We ran r²SCAN on ordered GeSe₀.₇₅S₀.₂₅ (P1̄) and found that its band edge's slope at 300 K (valence edge at a fixed lattice) is 0.07 meV/K, its band edge's zero point shift (valence edge at a fixed lattice) is 25 meV and its band edge's shift at 300 K (valence edge at a fixed lattice) is 35 meV.
We ran r²SCAN on B₂CS (I4̄2d) (absolute temperature 600 K) and found that its frequency below which heat is carried in 100 nm grains (50%) is 289 cm-1 and its frequency below which heat is carried in 100 nm grains (90%) is 532 cm-1.